Relaxed structures from a DFT study of the aqueous equilibrium [La(H3SiO4)(H2O)7]²⁺ + H3SiO4⁻ ⇌ [La(H3SiO4)2(H2O)6]⁺ + H2O; ligand, in any protonation state: silicate

They can include metastable forms and fragments. Learned potentials proposed many of the starting structures.

A dissolved species (18 H, 1 La, 14 O and 2 Si atoms, charge +1, singlet), relaxed in B3LYP-D4 in a continuum of water:
35
pbc="F F F"
La -0.814 -0.166 0.706
O -0.751 1.484 -1.046
Si 0.294 2.209 -1.993
O 1.715 2.539 -1.22
O 0.765 1.305 -3.318
O -0.263 3.609 -2.683
O 0.544 -1.576 -0.679
Si 1.93 -1.758 -1.423
O 3.082 -1.054 -0.426
O 2.39 -3.32 -1.725
O 2.036 -1.106 -2.927
O -1.757 -2.678 1.146
O 1.71 0.806 0.952
O 0.287 -1.077 2.984
O -0.746 2.063 2.201
O -2.936 -0.13 2.357
O -2.86 -0.724 -0.929
H -0.168 2.742 1.817
H -3.64 -1.188 -0.587
H -1.979 -2.888 2.067
H 0.806 -0.433 3.491
H 2.348 0.148 0.577
H 3.979 -0.933 -0.771
H -3.246 0.741 2.652
H -0.736 4.222 -2.102
H 2.463 -3.91 -0.961
H 0.085 1.119 -3.982
H 1.596 -0.235 -3.071
H 1.82 2.039 -0.38
H -3.207 0.026 -1.436
H -1.111 -3.353 0.885
H -3.733 -0.588 2.048
H -0.329 -1.466 3.624
H 2.028 1.028 1.84
H -1.603 2.503 2.317

A dissolved species (16 H, 1 La, 13 O and 2 Si atoms, charge +1, singlet), relaxed in B3LYP-D4 in a continuum of water:
32
pbc="F F F"
La -0.429 0.366 -1.188
O -2.167 0.536 0.437
Si -2.216 -0.184 1.856
O -3.619 -0.035 2.713
O -2.074 -1.828 1.744
O -0.971 0.386 2.818
O 0.308 -1.464 0.281
Si 1.477 -1.735 1.324
O 2.64 -0.566 0.995
O 1.022 -1.618 2.901
O 2.189 -3.221 1.291
O 0.224 2.809 -1.928
O -0.635 -1.536 -2.99
O 2.22 0.259 -1.62
O 0.785 1.582 0.933
O -2.463 1.001 -2.769
H 0.025 3.09 -2.835
H 1.645 1.132 1.055
H 2.617 1.117 -1.835
H -3.086 1.652 -2.409
H -0.874 -1.302 -3.901
H 0.324 -0.945 3.065
H -0.373 0.992 2.332
H -3.881 0.856 2.987
H 3.467 -0.58 1.5
H 2.597 -3.507 0.461
H -1.295 -2.027 1.178
H -2.273 1.304 -3.671
H 2.597 0.008 -0.747
H 0.1 -2.166 -3.07
H 0.983 2.528 0.855
H 1.136 3.096 -1.764

A dissolved species (20 H, 1 La, 15 O and 2 Si atoms, charge +1, singlet), relaxed in B3LYP-D4 in a continuum of water:
38
pbc="F F F"
La 0.068 0.097 -0.347
O 1.795 -1.524 -1.048
Si 2.064 -3.066 -0.798
O 3.289 -3.759 -1.661
O 0.793 -4.046 -1.19
O 2.384 -3.21 0.839
O -0.1 1.808 1.481
Si -0.986 3.046 1.903
O -0.116 4.447 1.886
O -1.672 3.013 3.406
O -2.222 3.122 0.767
O 1.71 0.64 -2.499
O -1.193 -0.568 -2.607
O 2.306 1.494 0.505
O 0.852 -1.161 1.887
O -0.724 2.384 -1.503
O -2.582 0.425 0.068
O -1.182 -2.328 -0.081
H 4.178 -3.394 -1.546
H -0.056 -3.653 -0.901
H 2.474 -4.098 1.214
H -0.515 5.243 2.268
H -2.279 2.287 3.611
H -2.91 3.798 0.86
H 1.245 0.552 -3.345
H 2.002 -0.275 -2.26
H -0.922 -1.432 -2.956
H -2.158 -0.625 -2.52
H 2.9 0.957 1.05
H 1.609 1.834 1.122
H 1.386 -1.964 1.679
H 0.148 -1.459 2.481
H -1.39 2.799 -0.916
H -1.165 2.263 -2.358
H -2.698 1.361 0.34
H -2.95 -0.103 0.793
H -2.07 -2.328 -0.472
H -1.313 -2.576 0.848

A dissolved species (16 H, 1 La, 13 O and 2 Si atoms, charge +1, singlet), relaxed in B3LYP-D4 in a continuum of water:
32
pbc="F F F"
La -0.333 0.328 -1.243
O -2.228 0.443 0.202
Si -2.387 -0.275 1.615
O -3.884 -0.219 2.309
O -2.128 -1.907 1.536
O -1.299 0.378 2.705
O 0.362 -1.398 0.356
Si 1.429 -1.586 1.522
O 2.537 -0.341 1.309
O 0.795 -1.505 3.038
O 2.238 -3.021 1.572
O 0.199 2.803 -1.974
O -0.032 -1.618 -2.983
O 2.345 0.381 -1.348
O 0.553 1.668 1.003
O -2.224 0.625 -3.069
H 0.018 3.063 -2.891
H 1.428 1.287 1.22
H 2.721 1.247 -1.566
H -2.972 1.191 -2.82
H 0.823 -2.074 -3.03
H 0.042 -0.879 3.12
H -0.683 1.011 2.276
H -4.23 0.651 2.554
H 3.313 -0.302 1.888
H 2.748 -3.277 0.79
H -1.276 -2.054 1.067
H -1.983 0.9 -3.968
H 2.64 0.187 -0.43
H -0.305 -1.482 -3.904
H 0.687 2.625 0.922
H 1.084 3.15 -1.78

A dissolved species (18 H, 1 La, 14 O and 2 Si atoms, charge +1, singlet), relaxed in B3LYP-D4 in a continuum of water:
35
pbc="F F F"
La -0.15 1.066 0.388
O -1.867 -0.267 -0.676
Si -1.738 -1.435 -1.745
O -0.425 -1.225 -2.728
O -1.497 -2.943 -1.062
O -3.063 -1.643 -2.712
O 1.311 -0.588 -0.75
Si 1.971 -1.946 -0.251
O 2.739 -2.823 -1.418
O 3.023 -1.569 0.977
O 0.864 -2.986 0.41
O 2.093 0.891 1.843
O 0.015 1.995 -2.122
O -2.082 2.916 0.064
O -0.427 -1.045 2.059
O -0.938 1.886 2.796
O 0.929 3.508 0.522
H 0.351 -0.948 -2.173
H -2.184 -3.261 -0.456
H -3.486 -0.842 -3.055
H 3.379 -2.362 -1.981
H 3.474 -2.276 1.461
H 0.045 -3.119 -0.126
H 2.528 0.02 1.703
H 1.96 0.966 2.8
H 0.888 2.349 -2.353
H -0.129 1.263 -2.745
H -2.964 2.617 0.337
H -2.185 3.171 -0.866
H -0.056 -1.852 1.643
H -1.371 -1.237 2.173
H -1.253 1.206 3.412
H -1.601 2.593 2.833
H 1.535 3.665 1.264
H 0.311 4.255 0.535

A dissolved species (16 H, 1 La, 13 O and 2 Si atoms, charge +1, singlet), relaxed in B3LYP-D4 in a continuum of water:
32
pbc="F F F"
La -0.879 -0.456 -0.779
O 1.182 -1.386 -0.019
Si 2.463 -1.083 0.866
O 3.368 -2.424 1.215
O 2.144 -0.363 2.315
O 3.533 -0.031 0.13
O 0.212 1.678 -0.584
Si 1.034 2.608 0.398
O 2.666 2.607 0.198
O 0.689 2.042 1.951
O 0.697 4.223 0.34
O -3.566 -0.409 -0.753
O -1.227 -2.426 -2.547
O -1.644 -2.634 0.607
O -1.119 0.545 -3.228
O -1.465 0.354 1.662
H -4.016 -0.339 -1.61
H 2.884 -3.243 1.397
H -1.694 -3.21 -2.216
H -1.046 -2.864 1.335
H -0.236 4.482 0.363
H -1.478 -0.357 2.321
H -1.855 0.253 -3.788
H 0.93 2.601 2.706
H 3.78 -0.235 -0.785
H 1.591 0.447 2.287
H 3.075 1.712 0.151
H -2.529 -2.613 1.005
H -1.641 -2.224 -3.401
H -0.752 0.971 1.948
H -3.987 0.261 -0.192
H -1.115 1.514 -3.293

A dissolved species (14 H, 1 La, 12 O and 2 Si atoms, charge +1, singlet), relaxed in B3LYP-D4 in a continuum of water:
29
pbc="F F F"
La -0.223 -0.114 0.319
O 0.961 -1.315 2.035
Si 2.47 -1.365 2.505
O 2.923 0.165 2.971
O 2.841 -2.317 3.799
O 3.387 -1.84 1.197
O -2.516 0.611 0.221
Si -3.533 0.903 -0.954
O -2.86 2.085 -1.919
O -3.723 -0.491 -1.839
O -5.067 1.349 -0.548
O 1.989 -0.806 -0.961
O 1.352 1.739 1.32
O -0.148 1.587 -1.704
O -1.245 -1.705 -1.514
H -5.193 2.201 -0.105
H 2.021 1.356 1.934
H -2.143 -1.409 -1.788
H 2.739 -3.275 3.705
H -1.063 1.868 -1.941
H 4.349 -1.91 1.29
H -4.278 -0.485 -2.634
H 2.641 -1.181 -0.323
H -3.335 2.377 -2.712
H 0.255 1.273 -2.528
H 1.846 2.291 0.695
H 3.835 0.337 3.25
H -0.742 -1.826 -2.334
H 2.458 -0.104 -1.437

A dissolved species (18 H, 1 La, 14 O and 2 Si atoms, charge +1, singlet), relaxed in B3LYP-D4 in a continuum of water:
35
pbc="F F F"
La -0.132 1.077 0.367
O -1.865 -0.242 -0.688
Si -1.75 -1.429 -1.737
O -0.427 -1.263 -2.714
O -1.545 -2.931 -1.026
O -3.072 -1.627 -2.71
O 1.302 -0.629 -0.73
Si 1.938 -1.987 -0.201
O 2.714 -2.893 -1.341
O 2.976 -1.601 1.036
O 0.807 -3.002 0.457
O 2.117 0.914 1.817
O 0.101 1.98 -2.142
O -2.079 2.907 0.01
O -0.422 -1.002 2.064
O -0.938 1.926 2.767
O 0.934 3.523 0.504
H 0.35 -0.99 -2.157
H -2.239 -3.217 -0.413
H -3.478 -0.823 -3.067
H 3.384 -2.456 -1.886
H 3.419 -2.304 1.534
H -0.011 -3.124 -0.083
H 2.53 0.028 1.706
H 1.99 1.025 2.772
H 0.992 2.297 -2.361
H -0.061 1.249 -2.763
H -2.966 2.521 0.085
H -2.051 3.285 -0.884
H -0.082 -1.831 1.664
H -1.365 -1.167 2.22
H -1.229 1.24 3.387
H -1.65 2.585 2.762
H 1.487 3.687 1.284
H 0.321 4.274 0.466

A dissolved species (16 H, 1 La, 13 O and 2 Si atoms, charge +1, singlet), relaxed in B3LYP-D4 in a continuum of water:
32
pbc="F F F"
La -0.309 0.37 -1.259
O -2.21 0.449 0.171
Si -2.376 -0.303 1.566
O -3.881 -0.276 2.244
O -2.099 -1.929 1.453
O -1.306 0.34 2.679
O 0.393 -1.374 0.323
Si 1.455 -1.569 1.492
O 2.55 -0.308 1.306
O 0.808 -1.52 3.004
O 2.281 -2.994 1.525
O 0.186 2.874 -1.946
O -0.256 -1.754 -2.793
O 2.368 0.435 -1.349
O 0.548 1.682 1.011
O -2.15 0.712 -3.132
H 0.036 3.145 -2.865
H 1.426 1.308 1.231
H 2.74 1.306 -1.556
H -2.822 1.387 -2.95
H 0.443 -2.41 -2.64
H 0.046 -0.906 3.089
H -0.693 0.986 2.267
H -4.244 0.586 2.491
H 3.323 -0.27 1.888
H 2.801 -3.232 0.744
H -1.236 -2.054 0.996
H -1.872 0.871 -4.048
H 2.657 0.235 -0.43
H -0.327 -1.672 -3.757
H 0.669 2.642 0.954
H 1.05 3.246 -1.707

A dissolved species with 12 outer waters (42 H, 1 La, 26 O and 2 Si atoms, charge +1, singlet), relaxed in B3LYP-D4 in a continuum of water:
71
pbc="F F F"
La 0.161 0.865 -0.073
O -1.931 -0.134 -1.071
Si -2.076 -1.23 -2.235
O -0.962 -1.01 -3.422
O -1.894 -2.78 -1.685
O -3.582 -1.218 -2.938
O 1.073 -0.798 -1.716
Si 1.705 -2.25 -1.564
O 2.09 -2.985 -2.993
O 3.019 -2.17 -0.574
O 0.641 -3.308 -0.838
O 2.726 0.34 0.439
O 0.811 2.124 -2.283
O -1.309 3.102 -0.169
O -0.02 -1.515 1.258
O -1.109 1.081 2.344
O 1.377 2.812 1.415
H -0.081 -0.843 -2.984
H -2.497 -3.066 -0.945
H -3.918 -0.367 -3.258
H 2.674 -2.507 -3.6
H 3.41 -2.996 -0.179
H -0.293 -3.245 -1.169
H 2.969 -0.592 0.225
H 2.968 0.515 1.375
H 0.586 3.079 -2.237
H 1.798 2.1 -2.229
H -2.187 2.85 -0.555
H -0.903 3.777 -0.758
H 0.213 -2.289 0.705
H -0.999 -1.55 1.363
H -0.527 0.645 3.004
H -1.17 2.025 2.604
H 1.926 2.354 2.093
H 0.676 3.291 1.907
O 3.965 -4.449 0.494
H 4.295 -4.322 1.396
H 3.105 -4.93 0.596
O -5.581 -2.533 -1.478
H -4.948 -2.027 -2.037
H -6.202 -1.87 -1.14
O 2.815 1.141 3.051
H 2.153 0.516 3.436
H 3.507 1.271 3.716
O 1.46 -5.559 0.488
H 1.015 -5.588 1.349
H 1.072 -4.778 0.024
O 3.499 2.124 -1.594
H 3.332 1.488 -0.863
H 3.377 3.004 -1.177
O -3.545 1.973 -1.175
H -4.249 1.86 -0.519
H -3.008 1.129 -1.138
O 0.762 -0.515 3.668
H 0.646 -1.089 4.44
H 0.599 -1.077 2.873
O -1.009 3.834 2.398
H -1.297 3.762 1.454
H -1.413 4.634 2.764
O -3.631 -3.393 0.292
H -4.425 -3.118 -0.226
H -3.438 -2.63 0.873
O -2.763 -0.939 1.358
H -2.454 -0.198 1.917
H -2.559 -0.625 0.435
O 2.618 4.488 -0.313
H 2.225 3.937 0.412
H 3.136 5.18 0.126
O 0.273 4.772 -1.683
H 0.165 5.544 -2.258
H 1.139 4.877 -1.218

A dissolved species with 12 outer waters (42 H, 1 La, 26 O and 2 Si atoms, charge +1, singlet), relaxed in B3LYP-D4 in a continuum of water:
71
pbc="F F F"
La 0.56 0.516 0.389
O -1.254 -0.383 -1.107
Si -1.175 -1.617 -2.122
O 0.222 -1.59 -2.999
O -1.21 -3.091 -1.362
O -2.444 -1.523 -3.181
O 1.811 -1.246 -0.877
Si 2.375 -2.694 -0.519
O 3.123 -3.464 -1.776
O 3.388 -2.567 0.776
O 1.164 -3.727 -0.052
O 2.47 -0.371 2.088
O 1.601 1.695 -1.681
O -1.152 2.607 0.145
O -0.238 -1.87 1.62
O -0.418 1.143 2.805
O 1.888 2.728 1.058
H 0.975 -1.438 -2.355
H -1.811 -3.139 -0.581
H -2.608 -2.275 -3.769
H 3.824 -2.985 -2.243
H 3.745 -3.388 1.202
H 0.339 -3.663 -0.588
H 2.87 -1.205 1.739
H 2.02 -0.616 2.925
H 1.295 2.627 -1.712
H 1.431 1.339 -2.588
H -1.782 2.537 0.892
H -1.707 2.421 -0.656
H 0.283 -2.6 1.226
H -1.171 -2.156 1.475
H -0.215 0.431 3.449
H -1.4 1.218 2.721
H 2.787 2.484 1.379
H 1.456 3.177 1.821
O -0.813 3.012 -3.923
H -0.395 3.57 -3.227
H -1.126 3.624 -4.606
O 0.943 0.838 -4.208
H 0.537 -0.008 -3.925
H 0.222 1.503 -4.24
O -2.967 1.663 2.077
H -3.717 1.958 2.615
H -3.31 0.957 1.469
O -4.656 0.079 -2.281
H -4.068 -0.62 -2.632
H -4.06 0.861 -2.294
O -2.475 1.807 -2.071
H -1.986 0.973 -1.837
H -1.983 2.204 -2.824
O -2.728 -2.813 0.92
H -3.291 -3.425 1.417
H -3.249 -1.981 0.779
O 4.348 -4.832 1.887
H 3.722 -5.234 2.51
H 5.156 -4.696 2.406
O 4.277 1.67 1.97
H 3.719 0.873 2.139
H 4.564 1.974 2.844
O 0.533 3.66 3.285
H -0.175 4.292 3.089
H 0.106 2.771 3.234
O 0.315 4.165 -1.66
H -0.203 3.905 -0.869
H 0.697 5.034 -1.464
O 0.606 -1.079 4.039
H 0.221 -1.582 3.279
H 0.516 -1.636 4.826
O -3.524 -0.314 0.315
H -4.158 -0.186 -0.423
H -2.643 -0.303 -0.16

A dissolved species with 12 outer waters (44 H, 1 La, 27 O and 2 Si atoms, charge +1, singlet), relaxed in B3LYP-D4 in a continuum of water:
74
pbc="F F F"
La -0.197 0.368 0.184
O -1.945 -0.773 -1.231
Si -1.745 -1.936 -2.305
O -0.427 -1.633 -3.251
O -1.442 -3.431 -1.636
O -3.046 -2.166 -3.291
O 1.293 -1.143 -1.221
Si 2.076 -2.518 -0.961
O 2.831 -3.077 -2.308
O 3.189 -2.293 0.243
O 1.049 -3.7 -0.43
O 2.227 0.038 1.511
O -0.069 1.367 -2.419
O -1.569 2.673 0.233
O -0.209 -2.005 1.493
O -0.42 1.021 2.707
O 1.696 2.271 -0.034
H 0.345 -1.407 -2.666
H -2.087 -3.771 -0.996
H -3.517 -1.377 -3.598
H 3.478 -2.445 -2.715
H 3.217 -2.889 1.047
H 0.186 -3.749 -0.905
H 2.682 -0.697 1.043
H 2.057 -0.331 2.4
H 0.898 1.347 -2.604
H -0.43 0.648 -2.965
H -2.441 2.603 0.69
H -1.767 3.008 -0.674
H 0.149 -2.743 0.958
H -1.087 -2.313 1.832
H -1.324 1.272 2.946
H 0.16 1.756 3.038
H 2.286 1.883 0.637
H 1.371 3.115 0.353
O -2.741 -0.201 1.205
H -2.848 -0.492 0.268
H -3.276 0.616 1.326
O -3.675 1.08 -2.268
H -3.153 1.897 -2.404
H -3.042 0.44 -1.851
O 3.175 -3.701 2.486
H 4.043 -3.731 2.915
H 2.64 -3.063 3.02
O 1.548 -1.777 3.557
H 0.811 -1.893 2.905
H 1.137 -1.769 4.433
O -2.7 -2.602 2.402
H -2.904 -1.682 2.1
H -2.753 -2.575 3.37
O 2.633 0.77 -2.488
H 2.179 0.032 -1.983
H 2.885 1.406 -1.798
O 1.206 3.06 3.433
H 0.926 3.673 2.712
H 0.974 3.511 4.258
O 0.346 4.34 1.176
H -0.468 3.862 0.876
H 0.238 5.268 0.922
O 5.696 -1.445 -0.56
H 4.829 -1.732 -0.187
H 5.901 -0.613 -0.109
O -1.923 3.303 -2.397
H -1.125 2.756 -2.592
H -1.805 4.153 -2.846
O -4.003 2.225 1.395
H -4.394 2.61 2.193
H -4.727 2.159 0.716
O 4.611 -1.135 -3.113
H 4.014 -0.364 -2.994
H 5.112 -1.179 -2.266
O -5.707 1.771 -0.625
H -4.989 1.513 -1.265
H -6.147 2.534 -1.029

A dissolved species with 12 outer waters (44 H, 1 La, 27 O and 2 Si atoms, charge +1, singlet), relaxed in B3LYP-D4 in a continuum of water:
74
pbc="F F F"
La 0.457 0.424 -0.041
O -1.254 -0.905 -1.225
Si -1.14 -1.815 -2.529
O 0.124 -1.312 -3.473
O -0.843 -3.41 -2.173
O -2.506 -1.804 -3.456
O 1.868 -1.029 -1.464
Si 2.544 -2.449 -1.183
O 3.185 -3.121 -2.553
O 3.709 -2.311 -0.027
O 1.456 -3.562 -0.612
O 2.765 -0.028 1.284
O 0.14 1.476 -2.479
O -2.017 1.532 0.427
O 0.1 -1.918 1.372
O -0.06 0.968 2.519
O 1.356 2.934 0.117
H 0.918 -1.176 -2.881
H -1.518 -3.837 -1.583
H -2.942 -0.921 -3.604
H 3.645 -2.53 -3.168
H 3.678 -2.881 0.789
H 0.647 -3.648 -1.173
H 3.281 -0.685 0.766
H 2.543 -0.523 2.116
H 0.813 2.174 -2.682
H 0.214 0.778 -3.155
H -2.497 0.735 0.728
H -2.338 1.731 -0.49
H 0.414 -2.648 0.798
H -0.879 -1.959 1.373
H -0.875 1.492 2.528
H 0.575 1.466 3.089
H 2.09 2.964 0.775
H 0.607 3.464 0.482
O -2.616 -1.242 0.954
H -2.208 -1.198 0.033
H -3.45 -1.725 0.861
O -3.724 0.57 -3.859
H -4.66 0.504 -3.614
H -3.344 1.25 -3.248
O -2.451 2.266 -2.148
H -2.444 3.246 -2.034
H -1.512 2.029 -2.347
O 3.387 2.505 1.915
H 3.36 1.545 1.664
H 4.313 2.785 1.859
O -2.82 -4.423 -0.603
H -3.557 -4.053 -1.151
H -2.818 -3.892 0.209
O -1.024 4.055 0.893
H -1.478 3.184 0.958
H -1.178 4.503 1.738
O -2.112 4.932 -1.515
H -2.902 5.474 -1.372
H -1.76 4.744 -0.614
O 1.985 3.444 -2.497
H 1.675 4.315 -2.786
H 1.834 3.421 -1.521
O 3.615 -3.61 2.314
H 3.042 -2.969 2.8
H 3.116 -4.441 2.305
O 1.775 2.272 4.079
H 1.521 3.129 4.452
H 2.459 2.462 3.389
O -4.569 -3.333 -2.411
H -3.883 -2.762 -2.833
H -5.229 -2.715 -2.062
O 2.008 -1.64 3.323
H 1.829 -1.148 4.161
H 1.156 -1.763 2.85
O 1.746 -0.077 5.546
H 1.767 0.803 5.104
H 0.888 -0.112 5.996
